La3PbB [Pm-3m]; PET-OMat-S (machine-learned potential); mean atomic volume: 30.6 A^3/atom
Ag2SnBiTe4 [#74], Imma order with 62% unlike pairs; PET-MAD-S 1.6 (machine-learned potential); mean atomic volume: 29.2 A^3/atom